Simulation summary

We ran r2SCAN on the (10-10) surface of LaNi2In (P63/mmc) (11.5 Å film) and found that its density of states N(E) averaged over approximately E_F ± 0.2 eV is 0.753 states/eV per atom.
When a (10-10)-oriented film of MnNi5 (about 7 Å thick ({11-20} on the underlying hexagonal axes), with Pt for the outermost Ni) is calculated with HISS, the total magnetic moment per atom is 1.31 Bohr magnetons per atom.